At the VASP (PBEsol, Makov-Payne) level, threefold-coordinated oxygen vacancy adjacent to Sn in HfO2 at Δμ(O) = −3.9 eV shows a relaxation energy of the first electron of 1.35 eV, a correlation energy U of -0.512 eV and a binding energy of 0.393 eV.
According to VASP (PBEsol, Makov-Payne), fourfold vacancy beside Sc in ZrO2 at Δμ(O) = −4 eV has a relaxation energy of the first electron of 0.956 eV, an optical depth of the first electron of 2.02 eV and a correlation energy U of 0.356 eV.